Calculated properties

formula & space group & theory & volume [Å³ per atom] \\
\hline
Cs2MoCl4IBr & I4mm & MACE-MPA-0 (machine-learned potential) & 38.0 \\